DFT results

## La$_{2}$Pt$_{3}$AgSi$_{4}$ in P-4m2, tetragonal, V$_{Si}^{×}$ (site 2 of 3), 40-atom simulation cell
PBEsol results
DOS within ~0.4 eV of E$_{F}$: 0.484 states/eV per atom

## Ti$_{2}$ZnSb$_{3}$ in P-4m2, tetragonal, Cd$_{Zn}$, substitution level 1/4
PBEsol results
ΔE$_{sub}$: 0.60 eV

## melilite-type Be$_{2}$Y$_{2}$SiO$_{7}$, (100) surface plane, 7.3 Å thick film
r²SCAN+D3(BJ) results
electron affinity (EA): 1.22 eV

## 2H-copper aluminum oxide
r²SCAN+D3(BJ) results
computed lowest direct bandgap: 2.813 eV

## NaZn$_{7}$O$_{8}$ in Fmm2, orthorhombic, two solute atoms near each other
CHGNet 0.3.0 (machine-learned potential) results
defect–defect interaction energy (negative if attractive): 0.796 eV

## Ni$_{2}$AuSn$_{4}$ in R-3m, rhombohedral, (10-11) surface plane, 3.6 Å thick film
HSE06 results
remark: doubtful: it includes the strain energy of another functional's geometry
surface energy γ: 0.80 J/m^2

## germanium diarsenide, 2D sheet
LDA results
valence band maximum below the vacuum level: 5.30 eV

## barium hexafluorosilicate in Fm-3m, cubic
LDA results
remark: doubtful: it includes the strain energy of another functional's geometry
formation enthalpy: -3.67 eV atom⁻¹
measured: BaSiF6 (R-3m): formation enthalpy = -705.6 kcal/mol (298 K)

## Hf$_{3}$IrAl$_{3}$Si$_{2}$ in P31m, trigonal, Sb$_{Si}$, substitution level 1/6
HSE06 results
DOS within ~0.4 eV of E$_{F}$: 0.502 states/eV per atom

## MgMnBi$_{2}$S$_{4}$Cl$_{2}$ in C2/m, monoclinic
HSE06 results
remark: not the ground state
computed widest band gap in the vicinity of the Fermi level: 2.383 eV
computed HOMO-LUMO gap: 2.383 eV
largest atomic spin magnetic moment: 4.548 μB

## TlAu3O6 in C2/m, sheet, 1 layer
HSE06+D3 results
avg. NN distance r$_{NN}$: 2.009 angstrom
geometric thickness (center to center of the outermost atoms): 1.571 angstrom
unit cell dimension a: 6.651 angstrom

## Y$_{3}$Ni$_{2}$Zn in P4/mmm, tetragonal
PET-OMat-S (machine-learned potential) results
elastic stiffness coefficient c$_{44}$: 28.96 GPa
polycrystalline Poisson's ratio ν (Hill average): 0.309
polycrystalline longitudinal elastic wave velocity v$_{l}$: 4.380 km s⁻¹
polycrystalline transverse sound velocity: 2.302 km s⁻¹
Θ$_{D}$ (elastic): 280.3 K